Calculated properties

heavily aluminum-doped GaAs (F-43m, 1.4×10²¹ dopant atoms/cm³ on 6.25% of the gallium sites), neutral dopant in a -43m configuration, repeated periodically, cell clamped at the dopant-free r2SCAN lattice; r2SCAN (remark: not checked against measurements); mean bond distance between the aluminum atom and its first neighbours 2.452 Å; shift of Al away from its nominal lattice site 0.00 Å; mean undoped-host bond length at the substitution site 2.454 Å
3C-SiC (F-43m) with Al on 1.56% of the C sites (7.6×10²⁰ cm⁻³), periodic array of neutral dopants, at the undoped r2SCAN lattice, site symmetry -43m; r2SCAN (remark: not checked against measurements); mean bond distance between the aluminum atom and its first neighbours 2.198 Å; shift of Al away from its nominal lattice site 0.00 Å; net magnetisation per impurity atom 1 μB; mean undoped-host bond length at the substitution site 1.887 Å
rhombohedral (R3m) InGaZnO4 in which 4% of the Zn is replaced by Al ([Al] = 4.9×10²⁰ cm⁻³), crystal with Ga and Zn in separate layers, periodic array of neutral dopants, at the undoped r2SCAN lattice, site symmetry 3m; r2SCAN (remark: not checked against measurements); mean bond distance between the aluminum atom and its first neighbours 1.809 Å; minimum nearest-neighbor bond length d_min of Al 1.808 Å; longest Al nearest-neighbor bond length 1.812 Å; shift of Al away from its nominal lattice site 0.01 Å; mean undoped-host bond length at the substitution site 1.987 Å
Al-doped Si (Fd-3m, 2.3×10²⁰ cm⁻³, 0.463 at.% substitutional Al), neutral dopant in a -43m configuration, repeated periodically, cell clamped at the dopant-free r2SCAN lattice; r2SCAN (remark: not checked against measurements); mean bond distance between the aluminum atom and its first neighbours 2.418 Å; shift of Al away from its nominal lattice site 0.00 Å; mean undoped-host bond length at the substitution site 2.357 Å
P-4m2 Si3Ge with 2.5×10²⁰ Al atoms/cm³ occupying 2.08% of the Ge positions, periodically doped ordered alloy, neutral dopants in the -42m-symmetric configuration, cell held at the pristine r2SCAN size and shape; r2SCAN (remark: not checked against measurements); mean bond distance between the aluminum atom and its first neighbours 2.417 Å; shift of Al away from its nominal lattice site 0.00 Å; mean undoped-host bond length at the substitution site 2.396 Å
3C-SiC (F-43m) with Al on 3.12% of the C sites (1.5×10²¹ cm⁻³), periodic array of neutral dopants, at the undoped r2SCAN lattice, site symmetry -43m; r2SCAN (remark: not checked against measurements); mean bond distance between the aluminum atom and its first neighbours 2.199 Å; shift of Al away from its nominal lattice site 0.00 Å; net magnetisation per impurity atom 1 μB; mean undoped-host bond length at the substitution site 1.887 Å